First-principles data

r2SCAN+rVV10 gives hexagonal CsP<sub>4</sub>O<sub>6</sub>Cl [P6/mmm, hexagonal] a formation energy from the elements of -1.75 eV atom⁻¹.

r²SCAN predicts that orthorhombic CaLuNi [Cmcm, orthorhombic] has a formation energy from the elements of -0.25 eV atom⁻¹.

HSE06+D3 predicts that orthorhombic CdIBr [Pmc2<sub>1</sub>, orthorhombic] has a formation energy from the elements of -0.77 eV atom⁻¹.

GGA-PBEsol predicts that tetragonal TbMn<sub>2</sub>Si<sub>2</sub> [I4/mmm, tetragonal] has a formation energy from the elements of -0.64 eV atom⁻¹.

optB86b-vdW gives triclinic Tl<sub>3</sub>In<sub>2</sub>F<sub>7</sub> [P1, triclinic] a formation energy from the elements of -2.07 eV atom⁻¹.

r2SCAN+rVV10 gives hexagonal Ac<sub>2</sub>Ni<sub>2</sub>Br [P-6m2, hexagonal] a formation energy from the elements of -0.85 eV atom⁻¹.

r²SCAN predicts that BiKF4 [#11] has a formation energy from the elements of -2.77 eV atom⁻¹.

r2SCAN+D4 gives cubic IrAsTe [P2<sub>1</sub>3, cubic] a formation energy from the elements of -0.53 eV atom⁻¹.

r²SCAN gives SrAg [Cmcm] (no spin) a formation energy from the elements of -0.29 eV atom⁻¹.

r2SCAN+rVV10 predicts that KBeBO3 [Cc] has a formation energy from the elements of -2.58 eV atom⁻¹.

r2SCAN+rVV10 gives In2S [P-3m1] a formation energy from the elements of -0.39 eV atom⁻¹.

r2SCAN+rVV10 predicts that orthorhombic BaMgSnS<sub>4</sub> [I222, orthorhombic] has a formation energy from the elements of -1.41 eV atom⁻¹.

GGA-PBEsol predicts that hexagonal Au<sub>3</sub>Cd [P6<sub>3</sub>/mmc, hexagonal] has a formation energy from the elements of -0.14 eV atom⁻¹.

r2SCAN+D4 predicts that cubic As<sub>2</sub>O<sub>3</sub>Te<sub>2</sub>Cl<sub>8</sub> [P-43m, cubic] has a formation energy from the elements of -0.91 eV atom⁻¹.

r²SCAN predicts that orthorhombic HfRhGe [Pnma, orthorhombic] has a formation energy from the elements of -0.94 eV atom⁻¹.

r2SCAN+rVV10 predicts that Na2TlInTe4 [I-42m] has a formation energy from the elements of -0.62 eV atom⁻¹.

r2SCAN+rVV10 predicts that Nd3HfSb5 [P63/mcm] has a formation energy from the elements of -1.11 eV atom⁻¹.

r²SCAN gives cubic Th<sub>3</sub>GeC [Pm-3m, cubic] a formation energy from the elements of -0.33 eV atom⁻¹.

GGA-PBEsol gives hexagonal SrPdP [P-6m2, hexagonal] a formation energy from the elements of -1.04 eV atom⁻¹.

r2SCAN+rVV10 gives AlPO4 [P-43n] a formation energy from the elements of -2.85 eV atom⁻¹. As measured, AlPO4 (hexagonal, P3121) has a formation enthalpy of -1734 kJ/mol (298.15 K).

r²SCAN gives hexagonal Mg<sub>2</sub>Ir<sub>3</sub>Si [P6<sub>3</sub>/mmc, hexagonal] a formation energy from the elements of -0.56 eV atom⁻¹.

r²SCAN gives Pd5B2 [C2/c] a formation energy from the elements of -0.26 eV atom⁻¹. As measured, Pd5B2 (C2/c) has a formation enthalpy of -179.3 kJ/mol (Mn5C2 type).

r²SCAN predicts that hexagonal Ta<sub>2</sub>WAlC<sub>2</sub> [P6<sub>3</sub>/mmc, hexagonal] has a formation energy from the elements of -0.29 eV atom⁻¹.

r²SCAN predicts that tetragonal PtB [P4/nmm, tetragonal] has a formation energy from the elements of -0.14 eV atom⁻¹.